TaWMoP3 in P3m1 by PBEsol (remark: without LO-TO splitting) -> highest zone-center phonon frequency 439 cm⁻¹
Al₂NP in P3m1, (112̄0) surface plane, thickness t = 7.0 Å by r²SCAN -> electron affinity 3.57 eV
O₃Sc₂ in C2/m by PBE (remark: doubtful: it includes the strain energy of another functional's geometry) -> formation energy -3.57 eV per atom [experimental value: O3Sc2 (Ia-3): formation enthalpy = -1908.7 kJ/mol (298 K)]
w-BN, (101̄0) surface plane, thickness t = 13.2 Å by PBEsol -> mean distance to the nearest neighbour 1.518 Å, distance between the film's outermost nuclei 11.62 Å, shortest distance between two atoms 1.390 Å